Computed values

According to r2SCAN+U+rVV10, orthorhombic MoK2Br4F2 (Fmmm) has a mean net atomic charge of K from Bader analysis of 0.86 e, a mean net atomic charge of Mo from Bader analysis of 2.09 e, a mean net atomic charge of Br from Bader analysis of -0.60 e and a mean net atomic charge of F from Bader analysis of -0.70 e.
At the r2SCAN+rVV10 level, C12H16Cl3N8Rh (P-1) shows a mean net atomic charge of Rh from Bader analysis of 1.23 e, a mean net atomic charge of C from Bader analysis of 0.29 e, a mean net atomic charge of N from Bader analysis of -0.80 e, a mean net atomic charge of H from Bader analysis of 0.23 e and a mean net atomic charge of Cl from Bader analysis of -0.63 e.
At the DFT-r2SCAN level, orthorhombic La2CuScS5 (lanthanum copper scandium sulfide) (Pnma) shows a mean net atomic charge of La from Bader analysis of 1.91 e, a mean net atomic charge of Cu from Bader analysis of 0.48 e, a mean net atomic charge of Sc from Bader analysis of 1.88 e and a mean net atomic charge of S from Bader analysis of -1.24 e.
At the DFT-r2SCAN level, trigonal SrLaCu2Si2 (strontium lanthanum copper silicide) (P-3m1) shows a mean net atomic charge of Sr from Bader analysis of 1.39 e, a mean net atomic charge of La from Bader analysis of 1.57 e, a mean net atomic charge of Cu from Bader analysis of -0.53 e and a mean net atomic charge of Si from Bader analysis of -0.95 e.
According to DFT-r2SCAN, orthorhombic Pd4Sc3Ge2Si2 (Immm) has a mean net atomic charge of Sc from Bader analysis of 1.61 e, a mean net atomic charge of Pd from Bader analysis of -0.85 e, a mean net atomic charge of Ge from Bader analysis of -0.96 e and a mean net atomic charge of Si from Bader analysis of 0.24 e.
At the DFT-r2SCAN level, tetragonal intermetallic Sc3Mg2Zr (P4/mmm) shows a mean net atomic charge of Sc from Bader analysis of 0.90 e, a mean net atomic charge of Mg from Bader analysis of -0.66 e and a mean net atomic charge of Zr from Bader analysis of -1.37 e.
At the DFT-r2SCAN level, hexagonal TaReSi (tantalum rhenium silicide) (P-62m) shows a mean net atomic charge of Ta from Bader analysis of 1.30 e, a mean net atomic charge of Re from Bader analysis of -0.84 e and a mean net atomic charge of Si from Bader analysis of -0.46 e.
At the DFT-r2SCAN level, monoclinic intermetallic Zn2Ga3 (C2/m) shows a mean net atomic charge of Zn from Bader analysis of 0.06 e and a mean net atomic charge of Ga from Bader analysis of -0.04 e.
At the DFT-r2SCAN level, tetragonal NdNi2As2 (neodymium nickel arsenide) (I4/mmm) shows a mean net atomic charge of Nd from Bader analysis of 1.57 e, a mean net atomic charge of Ni from Bader analysis of -0.09 e and a mean net atomic charge of As from Bader analysis of -0.70 e.
At the DFT-r2SCAN level, monoclinic Ho5S7 (holmium sulfide) (C2/m) shows a mean net atomic charge of Ho from Bader analysis of 1.92 e and a mean net atomic charge of S from Bader analysis of -1.37 e.
At the DFT-r2SCAN level, hexagonal AlTi4C2P (P-6m2) shows a mean net atomic charge of Ti from Bader analysis of 1.54 e, a mean net atomic charge of Al from Bader analysis of -0.83 e, a mean net atomic charge of C from Bader analysis of -2.02 e and a mean net atomic charge of P from Bader analysis of -1.30 e.
According to r2SCAN+rVV10, tetragonal PtCs2Cl4F2 (I4/mmm) has a mean net atomic charge of Cs from Bader analysis of 0.89 e, a mean net atomic charge of Pt from Bader analysis of 1.38 e, a mean net atomic charge of Cl from Bader analysis of -0.47 e and a mean net atomic charge of F from Bader analysis of -0.64 e.
According to r2SCAN+U, monoclinic NaTaVO5 (sodium tantalum vanadium oxide) (C2/c) has a mean net atomic charge of Na from Bader analysis of 0.91 e, a mean net atomic charge of Ta from Bader analysis of 3.07 e, a mean net atomic charge of V from Bader analysis of 2.15 e and a mean net atomic charge of O from Bader analysis of -1.23 e.
According to DFT-r2SCAN, monoclinic intermetallic V2Fe3Pt4 (C2/m) has a mean net atomic charge of V from Bader analysis of 1.19 e, a mean net atomic charge of Fe from Bader analysis of 0.51 e and a mean net atomic charge of Pt from Bader analysis of -0.98 e.
According to DFT-r2SCAN, tetragonal LuZrSb (lutetium zirconium antimonide) (I4/mmm) has a mean net atomic charge of Lu from Bader analysis of 1.43 e, a mean net atomic charge of Zr from Bader analysis of 0.57 e and a mean net atomic charge of Sb from Bader analysis of -2.00 e.
According to DFT-r2SCAN, orthorhombic intermetallic RuCuZn6 (Cmmm) has a mean net atomic charge of Ru from Bader analysis of -0.60 e, a mean net atomic charge of Cu from Bader analysis of -0.13 e and a mean net atomic charge of Zn from Bader analysis of 0.12 e.